compound, system, theory, remark, "substitution energy (Cl taken from gaseous HCl minus ½ H2, Si returned to solid Si) [eV]"
one Cl atom filling a single Si vacancy in the top atomic layer of the Si-terminated (011) facet of IrSi, "b < a < c setting, Cl relaxes off-site", BEEF-vdW on rescaled rev-vdW-DF2 geometries, the same calculation in rev-vdW-DF2 missed its lab check on pure metals, 1.25